First-principles data

DFT-HSE06 gives As4CuGe3 (space group Pmn21) (remark: doubtful: it includes the strain energy of another functional's geometry) a ΔE_f of 0.00 eV atom⁻¹.